Computed values

amorphous Si3N4 film surface with NH2 and NH site densities of 4.3 and 4.3 nm⁻², respectively, H2 adsorbed on a full inhibitor layer of HCOOH (bound by HCOOH + NH2* → CHO2* + NH3; 4.3 per nm²), supercell area of 1.16 nm²
functional: r²SCAN+rVV10
remark: this method missed its lab check on layers' densities and losses; one patch of a glass that a learned potential made; the slab has a lower form
non-dissociative adsorption energy (negative if bound): -0.10 eV